Computed values

Q: What does DD-PBE0 on HSE06 geometries give for Fe incorporated on the Al sublattice (FeAl) in AlN (charge 0, spin 5/2, about C3v symmetry, nucleus: N with 4 Al at 1.89 to 1.90 Å, 3.07 Å from the atom with the most spin)?
A: The ¹⁴N isotropic hyperfine coupling constant is 0.08 MHz, the axial part b of the ¹⁴N hyperfine interaction (A∥ = a_iso + 2b) is 0.24 MHz, the ¹⁴N quadrupole coupling constant e²qQ/h is 0.03 MHz and the Voronoi spin population of the atom is 0.008 electrons.

Task: estimate the r2SCAN on HSE06 geometries result for the Be–vacancy complex (BeB–VN) in h-BN in P6_3/mmc, #194 (at the measured lattice, charge -1, spin 1/2, about C2v symmetry, nucleus: N with 3 B at 1.44 to 1.45 Å, 3.35 Å from the atom with the most spin, mean of 4 alike) (remark: in a test radical the isotropic part was over 25% off the all-electron value).
Answer: ¹⁴N isotropic hyperfine coupling constant 2.30 MHz and axial part b of the ¹⁴N hyperfine interaction (A∥ = a_iso + 2b) 0.51 MHz

Q: What does PBEsol on HSE06 geometries give for Re incorporated on the Ga sublattice (ReGa) in GaN (charge +2, spin 1, about C3v symmetry, nucleus: N with 1 Re at 1.92 Å and 3 Ga at 2.02 to 2.04 Å, 1.92 Å from the atom with the most spin, mean of 3 alike)?
A: The ¹⁴N isotropic hyperfine coupling constant is -1.22 MHz, the axial part b of the ¹⁴N hyperfine interaction (A∥ = a_iso + 2b) is -1.10 MHz, the ¹⁴N quadrupole coupling constant e²qQ/h is 0.14 MHz and the Voronoi spin population of the atom is 0.097 electrons.